{"formula": "tetragonal Ta2Rh9Cu", "sg": "P4/mmm", "xc": "r2SCAN", "volume [Å³ per atom]": 14.1}
{"formula": "Fe9Ir3B4", "sg": "Pm", "xc": "r2SCAN", "magnetisation [T]": 1.67, "spin polarisation at Fermi level [%]": -51}
{"formula": "hexagonal Cs2KSb", "sg": "P63/mmc", "xc": "r2SCAN+rVV10 shifted to the HSE06 gap", "calculated onset above band gap [eV]": 0.38, "onset of direct absorption at 10 per μm [eV]": 1.77, "direct absorption at 589 nm [per μm]": 55, "efficiency of an ideal solar cell 0.5 μm thick by direct absorption [%]": 20.1}
{"formula": "orthorhombic PtAu2Ga6", "sg": "Immm", "xc": "r2SCAN", "calculated band gap with spin-orbit coupling [eV]": 0.00}
{"formula": "tetragonal MgIn2Te4", "sg": "P-42m", "xc": "r2SCAN+rVV10", "mean Bader basin volume (Mg) [Å³]": 7.7, "mean Bader basin volume (In) [Å³]": 24.6, "mean Bader basin volume (Te) [Å³]": 47.3}
{"formula": "hexagonal NbTe2", "sg": "P63/mmc", "xc": "r2SCAN+rVV10", "states at the Fermi level per eV per atom of its element (Nb 4d)": 1.32, "states at the Fermi level per eV per atom of its element (Te 5s)": 0.016, "states at the Fermi level per eV per atom of its element (Te 5p)": 0.26}
{"formula": "LuCu3Fe4O12", "sg": "Im-3", "xc": "r2SCAN", "mean spins with what they induce (Fe) [μB]": 4.62}
{"formula": "Ba2NiPdN", "sg": "P4/mmm", "xc": "r2SCAN", "elastic constant (C11) [GPa]": 109, "elastic constant (C12) [GPa]": 34.0, "elastic constant (C13) [GPa]": 26.2, "elastic constant (C33) [GPa]": 214, "elastic constant (C44) [GPa]": 15.6, "elastic constant (C66) [GPa]": 26.0}
{"formula": "Al8BC5", "sg": "R-3m", "xc": "r2SCAN", "resistivity times mean free path along worst axis [×10⁻¹⁶ Ω m²]": 203}
{"formula": "Y3NiAl3Sn2", "sg": "P-62m", "xc": "r2SCAN", "shear modulus [GPa]": 49.5, "Young's modulus [GPa]": 123, "Poisson ratio": 0.24, "density [g/cm³]": 5.53, "hydrostatic bulk modulus [GPa]": 78.8, "universal anisotropy index": 0.77}
{"formula": "Tl3Mn2Cl7", "sg": "I4/mmm", "xc": "r2SCAN+U+rVV10", "nearest neighbours (Mn–Cl) [Å]": 2.48, "nearest neighbours (Tl–Cl) [Å]": 3.12}
{"formula": "hexagonal ThIrGa", "sg": "P-62m", "xc": "r2SCAN", "calculated band gap with spin-orbit coupling [eV]": 0.00}